{"formula": "rhombohedral indium gallium zinc oxide", "sg": "#160", "case": "Li atom occupying a Ga lattice site (Li_Ga), modeled as ordered, q = -2 defects at 1E20/cm³, no phonon scattering by electrons or holes", "xc": "PBEsol (partly with r²SCAN force constants) + T-matrix and Boltzmann transport", "remark": "the same calculation in r2SCAN missed its lab check on dopants that give free carriers; the defect's scattering is probably a little low; the real, disordered material conducts heat much less well", "average rate of phonon scattering by defects at 0.5 THz from bond-stiffness changes alone [ns⁻¹]": 0.043, "average rate of phonon scattering by defects at 1 THz from bond-stiffness changes alone [ns⁻¹]": 0.71, "average rate of phonon scattering by defects at 1.5 THz from bond-stiffness changes alone [ns⁻¹]": 4.5, "average rate of phonon scattering by defects at 2 THz from bond-stiffness changes alone [ns⁻¹]": 62, "average rate of phonon scattering by defects at 3 THz from bond-stiffness changes alone [ns⁻¹]": 40, "average rate of phonon scattering by defects at 4 THz from bond-stiffness changes alone [ns⁻¹]": 68}
{"formula": "OH-terminated amorphous SiO2 (4.1 OH nm⁻²)", "case": "surface Si atom (bonded to 3 O, and to F of the adsorbate; 1.2 Å below the adsorbate-free surface's top heavy atom) beside reacted BF3 (split into BF2 (on O) and F (on Si)), adsorbed at an areal density of 0.69/nm²", "xc": "r²SCAN on r²SCAN+rVV10 geometries", "remark": "one small patch, and a learned potential made the glass; the surface is metastable, as it has a lower form; other products may be lower", "Bader effective charge of silicon in the ground state [e]": 3.24, "QTAIM charge of Si in the presence of the core hole, including the hole's charge [e]": 3.53}
{"formula": "CH2CHC adsorbed on Sc/Si-terminated ScSi(010) (axes c < a < b)", "xc": "RPBE//rev-vdW-DF2", "remark": "the same calculation in rev-vdW-DF2 missed its lab check", "E_form using CH4 gas and H2 gas as references [eV]": 4.17}
{"formula": "cubic copper", "sg": "#225", "case": "pair of substitutional rhodium (replacing copper) and interstitial carbon atoms, separated by 1.87 Å, 4 host atoms adjacent to both, 5 Cu around C, 108-site supercell", "xc": "RPBE on rescaled r²SCAN geometries", "remark": "not checked against measurements", "E_bind (> 0 attractive, < 0 repulsive) [eV]": 0.553}
{"formula": "gaseous BOF2", "case": "name: difluorooxoboron", "xc": "CCSD(T)//ωB97X-D3(BJ)", "remark": "not checked against measurements", "ionization energy without geometry relaxation [eV]": 14.05, "ionization energy (adiabatic) [eV]": 13.13, "vertical electron affinity (VEA) [eV]": 3.18, "adiabatic electron affinity (AEA) [eV]": 3.72, "negative-ion vertical detachment energy [eV]": 4.38}
{"formula": "P4mm BaTiO3(001) ferroelectric capacitor with RuO2-terminated SrRuO3(001) top and bottom electrodes in short circuit", "case": "17 cation planes thick, ending in BaO, cubic perovskite SrRuO3 strained to fit the film, abrupt single-domain model, with Pb in place of all the outermost cations at its top interface", "xc": "spin-polarized r²SCAN+rVV10 on geometries relaxed without spin", "remark": "not checked against measurements", "excess energy of the P↑ state over the P↓ state [J/m^2]": 0.03}
{"formula": "gas-phase reaction NiCp2 + H2 → NiCpH + CpH", "xc": "CCSD(T)//PBE0-D3(BJ)", "remark": "not checked against measurements; the saddle lies below the separated products; the program warned about an electronic state; oxidative addition wasn't searched", "one-step enthalpic barrier at 298 K, measured from the isolated reactants [kJ/mol]": 184.1}
{"formula": "zinc-blende gallium arsenide", "case": "defect pair of an As vacancy defect and a Ga vacancy defect (Vac_As–Vac_Ga), charge state 0", "xc": "r²SCAN", "remark": "such values missed their lab check; one k-point can split like atoms by about 0.3 eV", "mean initial-state As 3d binding energy shift of 3 atoms at 2.8 Å from the defect centre, relative to the pristine crystal [eV]": -0.74, "mean initial-state As 3d binding energy shift of 2 atoms at 5.1 Å from the defect centre, relative to the pristine crystal [eV]": 0.33}